crystal & theory & remark & calculated electronic band gap of the insulating layer [eV] \\
\hline
amorphous Hf0.8Al0.2O1.63N0.18 on 4H-SiC & dielectric-dependent PBE0 & a learned potential made the glass & 5.390 \\
a-Al$_{0.9}$Ga$_{0.1}$O$_{1.09}$N$_{0.27}$/GaN stack & dielectric-dependent PBE0 & a learned potential made the glass & 5.751 \\